α-cristobalite SiO2(101) with 4.9 single silanols per nm², O atom (in C6H19AlHfN3O2; bonded to Al and Hf) of the adsorbed product of the step Al-O-H* + Hf(NMe2)4 → Al-O-Hf(NMe2)3* + HNMe2 (earlier: AlMe3 monomer binds at O-H and loses Me as CH4, then H2O replaces the grafted group's Me with OH, releasing CH4 (twice)), coverage 0.61 per nm²; r2SCAN on r2SCAN+rVV10 geometries (remark: the product may have lower forms); O Bader charge (ground state) -1.43 e; final-state partial charge on O from Bader analysis, including the charge of the core hole -0.81 e; change in adsorbate Bader electron population from the ground state to the core-hole state (overestimates electron transfer) 0.10